Simulation summary

Formula	Symmetry	System	Method	Result	experiment
Ti₄ZnIn₃	P4/mmm	without spin polarization	DFT (r2SCAN)	theoretical density 6.92 g cm⁻³; E_coh 3.66 eV per atom; DOS at the Fermi level 0.711 per eV per atom	-
BiMg₂O₂(PO₄)	Pnma	-	DFT (r2SCAN)	theoretical density 5.20 g cm⁻³; energy relative to the most stable decomposition products -6 meV/atom; E_coh 5.11 eV per atom	-
Mg₃ZnTe₄	I4̄2m	-	r²SCAN+rVV10	theoretical density 4.20 g cm⁻³; energy relative to the most stable decomposition products 13 meV/atom; E_coh 3.04 eV per atom	-
TaCuAl	Amm2	-	DFT (r2SCAN)	theoretical density 10.47 g cm⁻³; energy relative to the most stable decomposition products 36 meV/atom; E_coh 5.44 eV per atom; DOS at the Fermi level 0.40 per eV per atom	-
Sr₄CaO₅	R3̄m	-	DFT (r2SCAN)	theoretical density 4.74 g cm⁻³; energy relative to the most stable decomposition products 18 meV/atom; E_coh 5.35 eV per atom	-
RbCrV₂O₇	P2/c	-	r²SCAN+U	theoretical density 4.23 g cm⁻³; energy relative to the most stable decomposition products 4 meV/atom	-
SrPb3	Pm-3m	-	DFT (r2SCAN)	theoretical density 9.40 g cm⁻³; energy relative to the most stable decomposition products 8 meV/atom; E_coh 3.01 eV per atom; DOS at the Fermi level 0.25 per eV per atom	-
massicot (PbO)	-	-	r²SCAN+rVV10	theoretical density 9.64 g cm⁻³; energy relative to the most stable decomposition products -193 meV/atom; E_coh 4.24 eV per atom	density 9.6 g/cm³ (β, orthorhombic (massicot)), cohesive energy 3.4134 eV per atom (yellow, 0 K)
Li₃Ir₂In₃	R3m	-	DFT (r2SCAN)	theoretical density 9.52 g cm⁻³; energy relative to the most stable decomposition products -4 meV/atom; DOS at the Fermi level 0.35 per eV per atom	-
Sc₃Mg₂Pd₃	P6₃/mcm	-	DFT (r2SCAN)	theoretical density 5.57 g cm⁻³; energy relative to the most stable decomposition products -1 meV/atom; E_coh 4.17 eV per atom; DOS at the Fermi level 0.84 per eV per atom	-
Cu₂InGaS₄	I4̄2m	-	DFT (r2SCAN)	theoretical density 4.61 g cm⁻³; energy relative to the most stable decomposition products 3 meV/atom; E_coh 3.77 eV per atom	-
Li2C2	Immm	-	r²SCAN+rVV10	theoretical density 1.36 g cm⁻³; energy relative to the most stable decomposition products 20 meV/atom; E_coh 4.73 eV per atom	density 1.3 g/cm³ (orthorhombic)
Ca₃Pd₂Bi₃	Cmcm	-	DFT (r2SCAN)	theoretical density 7.55 g cm⁻³; energy relative to the most stable decomposition products 24 meV/atom; E_coh 3.49 eV per atom; DOS at the Fermi level 0.32 per eV per atom	-
lithiated spinel LiTiO₂	-	-	DFT (r2SCAN)	theoretical density 4.00 g cm⁻³; energy relative to the most stable decomposition products 38 meV/atom; E_coh 5.82 eV per atom; DOS at the Fermi level 0.42 per eV per atom	LiTiO2 (Fm-3m): density 3.8 g/cm³ (powder, cubic, disordered Li and Ti)
AgCuSe₂	P2₁/c	-	r²SCAN+rVV10	theoretical density 6.84 g cm⁻³; energy relative to the most stable decomposition products 78 meV/atom; E_coh 3.25 eV per atom	-
HgZnS₂	P4̄m2	-	r²SCAN+rVV10	theoretical density 6.16 g cm⁻³; energy relative to the most stable decomposition products 37 meV/atom; E_coh 2.71 eV per atom	-